NaPtAgGe<sub>2</sub> in I-4m2, #119 by DFT (PBEsol) -> stiffness matrix element C33 118.7 GPa, stiffness matrix element C44 17.39 GPa, Hill-averaged Poisson ratio 0.402, longitudinal acoustic velocity (polycrystalline average) 3.440 km/s, shear sound speed (polycrystalline) 1.393 km/s, Θ<sub>D</sub> (elastic) 175.4 K
BaMg<sub>2</sub>S<sub>3</sub> in Immm, #71 by PET-OMAD-S (machine-learned potential) -> mean atomic volume 22.6 Å³ per atom
HfPtS2 in R-3m by rev-vdW-DF2 -> mean atomic volume 19.7 Å³ per atom
Mg<sub>2</sub>HfZrN<sub>4</sub> in P2/m, #10 by PET-OMat-S (machine-learned potential) -> isotropic shear modulus μ (Hill approximation) 123.7 GPa, Young's modulus E in the Hill approximation 300.5 GPa, Hill-averaged Poisson ratio 0.215, longitudinal acoustic velocity (polycrystalline average) 7.094 km/s, shear sound speed (polycrystalline) 4.276 km/s, Θ<sub>D</sub> (elastic) 623.9 K